Calculated properties

| Compound | Case | Theory | Remark | Result |
|---|---|---|---|---|
| stepped Ir(211) with one Ir atom at a depth of 4.6 Å replaced by Ta | - | RPBE on rescaled rev-vdW-DF2 geometries | the same calculation in rev-vdW-DF2 missed its lab check on pure metals | substitution energy (Ta taken from solid Ta, Ir returned to solid Ir) -1.96 eV |
| amorphous SiO2 with 4.1 OH per nm² | RuO4 adsorbed on a full inhibitor layer of octylphosphonic acid (bound by OctPO3H2 + OH* → PC8H18O3* + H2O; 4.1 per nm²), 1.45 nm² cell, gas at 10 Pa | transition-state theory on r²SCAN+rVV10 | not checked against measurements; one patch of a glass that a learned potential made; the slab has a lower form; with estimated vibrations | log10 of the equilibrium fractional coverage by the intact molecule, ignoring reactions (250 °C) -6.5 |
| amorphous ternary oxide containing indium and zinc in a mole ratio of 5 to 1 | O atom (bonded to 4 In; 3.81 Å from the defect) at interstitial H (charge -1; as a hydroxyl; nearest metals In at 2.7 Å, In at 2.8 Å, In at 2.8 Å, In at 2.8 Å and In at 2.9 Å) | r²SCAN | not checked against measurements; a learned potential made the glass; metals trap two of the electrons, and in HSE06 such forms are almost never as stable as charge +1; includes a lasting rearrangement of the glass; without the cell's charged background, about 0.2 eV higher per unit of positive charge; with the core hole its sign may differ | initial-state O 1s binding-energy shift (relative to its element's mean in the defect-free film) -0.10 eV; initial-state O 1s binding-energy shift (relative to the same atom without the defect) -0.15 eV |
| substitutional Ag on the Ti site in amorphous Ti42Si8N50 | avg. over sites | RPBE on r²SCAN geometries | not checked against measurements; a learned potential made the glass; sites were chosen for an easy hop of the host's atom | barrier to hop into a neighbouring Ti vacancy 0.25 eV |